Computed values

crystal; system; method; remark; result
the aqueous cleavage of the Ti-O bond of Ti(OH)3-OTi(OH)3 (a cluster model of TiO2) by two HF; 3 further explicit waters, etchant at 1 mol/L, its parts already together, a path on which the metal first binds the new group; LC-ωPBE-D3(BJ)/SMD//B3LYP-D4; "this method missed its lab check; includes the metal's uptake of water; the metal may hold too few waters; forms with a further bridge, which can be much lower, were left out"; "free-energy change from the separated reactants to the third intermediate at 25 °C (scissile bond intact, incoming non-water group coordinated to the metal) -61.2 kJ/mol; fourth transition-state free energy with respect to infinitely separated reactants (hydrogen transfer, 25 °C) -29.4 kJ/mol; Gibbs energy of the fourth intermediate relative to the separated reactants (with the bond whole and a new group other than water on the metal, 25 °C) -36.5 kJ/mol; relative free energy ΔG of the Ti–O bond-breaking transition state TS5 at 25 °C (separated reactants taken as zero) -33.0 kJ/mol; ΔG of the product complex vs. separated reactants (25 °C) -42.3 kJ/mol"
the aqueous cleavage of the Si-N bond of Si(NH2)3-N(CH3)2 (a cluster model of SiCN) by water (helped by H3PO4); 3 further explicit waters, etchant at 1 mol/L, associative path; PBE0-D3(BJ)/SMD//B3LYP-D4; this method missed its lab check; "ΔG(INT3, adduct) vs. separated reactants at 25 °C -97.3 kJ/mol; ΔG_TS4 relative to the sum of the isolated reactants (Si-O scission, T = 25 °C) -40.0 kJ/mol; ΔG for forming the fourth intermediate, an adduct, from the isolated reactants at 25 °C -89.5 kJ/mol; Gibbs free energy of TS5 (H transfer) relative to the separated reactants at 25 °C -84.5 kJ/mol; free energy of intermediate 5 (adduct) at 25 °C with respect to the separated reactants -89.5 kJ/mol; relative free energy of TS6 (Si-N scission, 25 °C, isolated reactants = 0) -58.9 kJ/mol"
nucleophilic cleavage by F⁻ of the Si–N bond in the Si(NH2)2F-NHSiH3 cluster model of Si3N4 in aqueous media; with 4 extra explicit water molecules and 1 M etchant, via an associative route; r2SCAN-D4/SMD//B3LYP-D4; this method missed its lab check; "ΔG(INT3, adduct) vs. separated reactants at 25 °C 12.4 kJ/mol; ΔG for forming the fourth intermediate, an adduct, from the isolated reactants at 25 °C 30.8 kJ/mol; relative free energy ΔG of the Si–N bond-breaking transition state TS5 at 25 °C (separated reactants taken as zero) 41.2 kJ/mol; ΔG of the product complex vs. separated reactants (25 °C) -30.2 kJ/mol"
aqueous-phase reaction of HF2⁻ with Si(OH)F2-SiH3 (Si cluster model) that breaks the Si-Si bond; with 3 extra explicit water molecules and 1 M etchant, via an associative route; PBE0-D3(BJ)/SMD//B3LYP-D4; this method missed its lab check; "Gibbs energy at 25 °C of the third reaction intermediate (bond broken, new group bonded to the center) minus that of the separated reactants 32.6 kJ/mol; Gibbs energy of the fourth intermediate relative to the separated reactants (with the bond broken and a new group on the center, 25 °C) 35.9 kJ/mol; ΔG of the product complex vs. separated reactants (25 °C) -106.1 kJ/mol"
aqueous cleavage of the Hf-O bond of Hf(OH)3-OZr(OH)3 (a cluster model of doped or mixed HfO2) by H2O2 (keeping its O-O bond); plus 3 explicit H2O, etchant conc. 1 M, route beginning with attachment of the incoming group to the metal; PBE0-D3(BJ)/SMD//B3LYP-D4; "this method missed its lab check; includes the metal's uptake of water; the metal may hold too few waters; forms with a further bridge, which can be much lower, were left out"; "free-energy change from the separated reactants to the third intermediate at 25 °C (scissile bond intact, incoming non-water group coordinated to the metal) -70.2 kJ/mol; relative Gibbs energy of TS4 (2 H transfers, 25 °C, separated reactants taken as zero) -28.7 kJ/mol; Gibbs energy of the fourth intermediate relative to the separated reactants (with the bond whole and a new group other than water on the metal, 25 °C) -25.3 kJ/mol; relative free energy ΔG of the Hf–O bond-breaking transition state TS5 at 25 °C (separated reactants taken as zero) -19.7 kJ/mol; ΔG of the product complex vs. separated reactants (25 °C) -39.0 kJ/mol"
the aqueous cleavage of the In-As bond of In(OH)2(H2O)-AsH2 (a cluster model of InAs) by water (helped by NH3); 3 further explicit waters, etchant at 1 mol/L, a path on which the metal first binds the new group; ωB97M-V/SMD//B3LYP-D4; "this method missed its lab check; includes the metal's uptake of water; the metal may hold too few waters"; "Gibbs energy of the third intermediate relative to the separated reactants (with the bond whole and no new group other than water on the metal, 25 °C) 44.5 kJ/mol; ΔG of the product complex vs. separated reactants (25 °C) 36.9 kJ/mol"
cleavage of the Si-N bond in Si(NHSiH3)3-NH2 (Si3N4 cluster model) by aqueous HF in the presence of H3PO4; explicit solvation by 3 extra waters, 1 molar etchant in preassociated form, associative channel; PBE0-D3(BJ)/SMD//B3LYP-D4; this method missed its lab check; "ΔG(INT3, adduct) vs. separated reactants at 25 °C -48.9 kJ/mol; ΔG_TS4 relative to the sum of the isolated reactants (Si-O scission, T = 25 °C) -6.1 kJ/mol; ΔG for forming the fourth intermediate, an adduct, from the isolated reactants at 25 °C -53.3 kJ/mol; Gibbs free energy of TS5 (H transfer) relative to the separated reactants at 25 °C -43.6 kJ/mol; free energy of intermediate 5 (adduct) at 25 °C with respect to the separated reactants -40.8 kJ/mol; relative free energy of TS6 (Si-N scission, 25 °C, isolated reactants = 0) -18.6 kJ/mol"
the aqueous cleavage of the Si-O bond of Si(OH)F2-OSiH3 (a cluster model of SiO2) by HF2⁻; 2 further explicit waters, etchant at 1 mol/L, associative path; ωB97M-V/C-PCM//B3LYP-D4; this method missed its lab check; "ΔG(INT3, adduct) vs. separated reactants at 25 °C -3.9 kJ/mol; ΔG_TS4 relative to the sum of the isolated reactants (Si-O scission, T = 25 °C) -0.6 kJ/mol; ΔG of the product complex vs. separated reactants (25 °C) -18.8 kJ/mol"
aqueous Si-N scission with H3PO4 as the etching species (Si(NH2)3-NHCH3 cluster for SiCN); with 3 extra explicit water molecules and 1 M etchant, via an associative route; ωB97M-V/C-PCM//B3LYP-D4; this method missed its lab check; "ΔG(INT3, adduct) vs. separated reactants at 25 °C -66.5 kJ/mol; ΔG_TS4 relative to the sum of the isolated reactants (Si-N scission, T = 25 °C) -31.7 kJ/mol; ΔG of the product complex vs. separated reactants (25 °C) -127.6 kJ/mol"
the aqueous cleavage of the Hf-O bond of Hf(OH)3-OHf(OH)3 (a cluster model of HfO2) by HF2⁻; 3 further explicit waters, etchant at 1 mol/L, a path on which the metal first binds the new group; ωB97M-V/SMD//B3LYP-D4; "this method missed its lab check; includes the metal's uptake of water; the metal may hold too few waters; forms with a further bridge, which can be much lower, were left out"; "free-energy change from the separated reactants to the third intermediate at 25 °C (scissile bond intact, incoming non-water group coordinated to the metal) -174.4 kJ/mol; ΔG_TS4 relative to the sum of the isolated reactants (Hf-O scission, T = 25 °C) -126.2 kJ/mol; ΔG of the product complex vs. separated reactants (25 °C) -128.9 kJ/mol"
attack of two HF molecules in water that cleaves the Si–O bond of Si(OH)F2-OSiH3 (a molecular model of SiO2); explicit solvation by 3 extra waters, 1 molar etchant in preassociated form, associative channel; ωB97M-V/SMD//B3LYP-D4; "this method missed its lab check; a structure keeps a stray imaginary mode"; ΔG(INT3, adduct) vs. separated reactants at 25 °C 11.9 kJ/mol
H3PO4-assisted hydrolysis of the Si–N bond in the silicon nitride cluster model Si(NH2)2F-NHSiH3 in aqueous solution; with 3 extra explicit water molecules and 1 M etchant, via an associative route; ωB97M-V/SMD//B3LYP-D4; this method missed its lab check; "ΔG(INT3, adduct) vs. separated reactants at 25 °C -49.5 kJ/mol; relative Gibbs energy of TS4 (2 H transfers, 25 °C, separated reactants taken as zero) -46.4 kJ/mol; ΔG for forming the fourth intermediate, an adduct, from the isolated reactants at 25 °C -61.3 kJ/mol; relative free energy ΔG of the Si–O bond-breaking transition state TS5 at 25 °C (separated reactants taken as zero) -3.4 kJ/mol; free energy of intermediate 5 (adduct) at 25 °C with respect to the separated reactants -49.5 kJ/mol; Gibbs energy of the sixth transition state relative to the separated reactants (Si-O forms, 25 °C) -10.6 kJ/mol"
Si–N bond scission by H3PO4 in water for the SiH(NH2)2–NHSiH3 cluster model of H-rich SiN_x or polysilazane; with 3 extra explicit water molecules and 1 M etchant, via an associative route; r2SCAN-D4/SMD//B3LYP-D4; this method missed its lab check; "ΔG(INT3, adduct) vs. separated reactants at 25 °C -54.9 kJ/mol; ΔG for forming the fourth intermediate, an adduct, from the isolated reactants at 25 °C -86.6 kJ/mol; relative free energy ΔG of the Si–N bond-breaking transition state TS5 at 25 °C (separated reactants taken as zero) -68.3 kJ/mol; ΔG of the product complex vs. separated reactants (25 °C) -105.4 kJ/mol"
the aqueous cleavage of the Zr-O bond of Zr(OH)3-OZr(OH)3 (a cluster model of ZrO2) by H2PO4⁻; 3 further explicit waters, etchant at 1 mol/L, a path on which the metal first binds the new group; LC-ωPBE-D3(BJ)/SMD//B3LYP-D4; "this method missed its lab check; includes the metal's uptake of water; the metal may hold too few waters; forms with a further bridge, which can be much lower, were left out"; "free-energy change from the separated reactants to the third intermediate at 25 °C (scissile bond intact, incoming non-water group coordinated to the metal) -130.3 kJ/mol; ΔG_TS4 relative to the sum of the isolated reactants (Zr-O scission, T = 25 °C) -78.1 kJ/mol; ΔG of the product complex vs. separated reactants (25 °C) -83.1 kJ/mol"
the aqueous cleavage of the Si-N bond of Si(NH2)2F-NHSiH3 (a cluster model of silicon nitride) by H3PO4; 6 further explicit waters, etchant at 1 mol/L, associative path; LC-ωPBE-D3(BJ)/SMD//B3LYP-D4; this method missed its lab check; "ΔG(INT3, adduct) vs. separated reactants at 25 °C -65.5 kJ/mol; fourth transition-state free energy with respect to infinitely separated reactants (hydrogen transfer, 25 °C) -69.8 kJ/mol; ΔG for forming the fourth intermediate, an adduct, from the isolated reactants at 25 °C -84.9 kJ/mol; free energy of intermediate 5 (adduct) at 25 °C with respect to the separated reactants -119.2 kJ/mol; relative free energy of TS6 (Si-N scission, 25 °C, isolated reactants = 0) -79.8 kJ/mol; ΔG of the product complex vs. separated reactants (25 °C) -104.3 kJ/mol"
Si–N bond cleavage by H2O, aided by H2PO4⁻(aq), in the Si(NH2)3-NHSiH3 cluster model of silicon nitride; with 3 extra explicit water molecules and 1 M etchant, via an associative route; PBE0-D3(BJ)/SMD//B3LYP-D4; this method missed its lab check; "ΔG(INT3, adduct) vs. separated reactants at 25 °C -20.7 kJ/mol; ΔG_TS4 relative to the sum of the isolated reactants (Si-N scission, T = 25 °C) -6.3 kJ/mol; ΔG of the product complex vs. separated reactants (25 °C) -29.8 kJ/mol"